Calculated properties

With r²SCAN+rVV10, we obtain for Sm3Au3Sb4 in I-43d a bulk over shear modulus of 1.94, a longitudinal sound speed of 3.83 km/s, a transverse sound speed of 2.12 km/s, a mean sound speed of 2.36 km/s, a Debye temperature of 241 K and a minimum lattice thermal conductivity of 0.53 W/(m K).
Calculations on Ag6Br5Cl in P3m1 with r²SCAN+rVV10 yield an electron mass (in the ab plane) of 0.32 m_e and an electron mass (along c) of 0.27 m_e.
With HSE06 hybrid DFT, we obtain for YCd3P3 in P6_3/mmc a calculated least direct gap of 1.53 eV and a calculated band gap with spin-orbit coupling of 1.25 eV.
With r2SCAN meta-GGA, we obtain for Ag3Zn4 in I4/mmm an interband ε2 (0.5 eV) of 42, an interband ε2 (0.75 eV) of 27, an interband ε2 (1 eV) of 13, an interband ε2 (1.25 eV) of 7.0, an interband ε2 (1.5 eV) of 8.4 and an interband ε2 (2 eV) of 18.
With r²SCAN+U+rVV10 shifted to the HSE06 gap, we obtain for Rb3NaCo2Cl8 in P-3m1 a refractive index at 589 nm (across c) of 1.63 and a refractive index at 589 nm (along c) of 1.67.
With r²SCAN+U, we obtain for Sr3Cu2RuO9 in P-3m1 a net moment of 0.00 μB/atom.
With r²SCAN+rVV10, we obtain for RbK4AuP2 in P6_3/mmc an electrons per atom (filled shells, P 3p) of 4.6 and a band centre from the valence band top (filled shells, P 3p) of -1.06 eV.
With r2SCAN meta-GGA, we obtain for Sr2RhAu3In4 in P-4m2 a mean Bader basin volume (Sr) of 20.1 Å³, a mean Bader basin volume (Rh) of 24.4 Å³, a mean Bader basin volume (Au) of 29.5 Å³ and a mean Bader basin volume (In) of 22.3 Å³.
With r²SCAN+rVV10, we obtain for C13H3BBr6F2N2S in P-1 an energy of formation of -0.17 eV/atom.
With r²SCAN+rVV10 shifted to the HSE06 gap, we obtain for AgPbBrCl2 in P2_1/m an onset of direct absorption at 1 per μm of 3.40 eV, a calculated onset above band gap of 0.09 eV, an onset of direct absorption at 10 per μm of 3.99 eV, a direct absorption at 589 nm of 0.00 per μm and an efficiency of an ideal solar cell 0.5 μm thick by direct absorption of 1.8 %.
Calculations on La2InSb in Cmcm with r²SCAN+rVV10 yield a states at the Fermi level per eV per atom of its element (La 5d) of 0.66, a states at the Fermi level per eV per atom of its element (La 4f) of 0.040, a states at the Fermi level per eV per atom of its element (In 5s) of 0.005, a states at the Fermi level per eV per atom of its element (In 5p) of 0.27, a states at the Fermi level per eV per atom of its element (Sb 5s) of 0.001 and a states at the Fermi level per eV per atom of its element (Sb 5p) of 0.057.
Calculations on K2CoSiO4 in Pca2_1 with r²SCAN+U yield an electron mass (along a) of 0.57 m_e, an electron mass (along b) of 0.58 m_e and an electron mass (along c) of 0.67 m_e.